At the r2SCAN level, CaMg3Hf4Co6 (space group Pm, #6) shows a volume per atom of 16.4 Å³ per atom.
At the PET-OMat-S (machine-learned potential) level, Y5CuIn4 (space group P4/mmm, #123) shows a compression modulus of 58 GPa.